{"compound": "gaseous triplet RhH(O)(PF3)3", "method": "ωB97X-D3(BJ)", "remark": "a species has a lower, rearranged form; a species is a high-lying triplet, not what would really form", "dipole moment [D]": 1.41}
{"compound": "gaseous RhBr(CO)4", "method": "ωB97X-D3(BJ)", "dipole moment [D]": 3.92}